| crystal | symmetry | system | functional | remark | electron effective mass [m_e] |
|---|---|---|---|---|---|
| Ge<sub>3</sub>Si<sub>3</sub>N<sub>8</sub> | C2 | - | PBEsol+D3(BJ) | - | 0.37 |
| MgZnO<sub>2</sub> | R3m | -1.2% biaxial strain in the (0001) plane | r2SCAN+D3(BJ)-ATM | - | 0.28 |
| BaAg<sub>2</sub>O<sub>2</sub> | I4<sub>1</sub>/amd | - | DFT-PBEsol | doubtful: the differences between the cells may be largely numerical noise or rounding | 0.97 |
| AlVO4 | I-4m2 | +1% biaxial strain in the (100) plane | DFT-PBE | doubtful | 0.45 |